Computed values

[DFT-r2SCAN] hexagonal Sr3FeN3 (P63/m), (0001) face (remark: on (0001), with the saddle 0.54 eV below the gas): dissociative adsorption barrier of gas-phase NH3 (r2SCAN) = 0.00 eV